First-principles data

crystal & case & functional & length of the In-C bond to be cleaved, before cleavage [Å] \\
\hline
otherwise bare InAs(110) & reaction In(CH3)2* → InCH3* + CH3(g) (desorption of a radical) at a surface As atom, 1.57 nm² cell & r²SCAN+rVV10 & 2.17 \\